Simulation summary

* CuNi₃Pt₂ in C2/m: r2SCAN meta-GGA enthalpy of formation -0.04 eV atom⁻¹
* RbCsO in F-43m: LAK enthalpy of formation -1.11 eV atom⁻¹
* GaGeLaZn₂ in Imm2: rSCAN (remark: doubtful: it includes the strain energy of another functional's geometry) enthalpy of formation -0.53 eV atom⁻¹
* TaPd2 in I4/mmm: HSE06 hybrid DFT enthalpy of formation -0.60 eV atom⁻¹
* M'-LuO₄Ta in P2/c: AM05 (remark: doubtful: it includes the strain energy of another functional's geometry) enthalpy of formation -3.40 eV atom⁻¹
* CaRuSi₂Zn in I4̄m2: MACE-MPA-0 (machine-learned potential) enthalpy of formation -0.46 eV atom⁻¹
* Ge₇Si₄Sn in P1: HSE06 hybrid DFT (remark: doubtful: it includes the strain energy of another functional's geometry) enthalpy of formation 0.04 eV atom⁻¹
* Al₂FeSi in P6₃/mmc: DFT-LDA (remark: doubtful: it includes the strain energy of another functional's geometry) enthalpy of formation -0.44 eV atom⁻¹
* AlMo₂ in I4/mmm: rVV10 enthalpy of formation -0.14 eV atom⁻¹
* Ba₂BrSb in R3̄m: DFT-LDA (remark: doubtful: it includes the strain energy of another functional's geometry) enthalpy of formation -1.62 eV atom⁻¹
* AlCuRh₂ in Fm3̄m: r2SCAN meta-GGA enthalpy of formation -0.57 eV atom⁻¹
* Br₃ClCs₂Hg in Cm: DFT-LDA (remark: doubtful: it includes the strain energy of another functional's geometry) enthalpy of formation -1.48 eV atom⁻¹